Crystal & Case & Method & Remark & Calculated gap of the cell at Γ (at the transition state) [eV] \\
\hline
a-Si$_{2}$N$_{2}$O & reaction Si-O + CH3OH → Si-OCH3 + H-O of one molecule with one Si-O bond, at one 1.64 Å bond picked as typical, with the attacked Si bonded to 1 O and 3 N, and the leaving O to 2 Si at an angle of 114° to the bond & PBE0-D3(BJ) on r²SCAN+rVV10 geometries & a learned potential made the glass; the attacked bond doesn't fully break; a higher saddle may lie on the way & 5.06 \\